Calculated properties

clean RuAl(110) surface, surface Ru atom (bonded to 6 Al and 4 Ru, and to Sn of the adsorbate; level with the adsorbate-free surface's top heavy atom) beside intact adsorbed SnCl4, at a coverage of 1.00/nm²; r2SCAN ΔSCF on r2SCAN+rVV10 geometries (remark: its lab check passed, but had no case like this; partly dissociated, with a bond stretched by over 18%; at best metastable, as a reacted form is lower); Ru 3d5/2 relative binding energy (substrate line set to zero) 0.09 eV; initial-state contribution to the substrate-referenced ruthenium 3d5/2 binding-energy shift 0.00 eV; final-state (screening) contribution to the Ru 3d5/2 binding energy shift from the substrate line 0.09 eV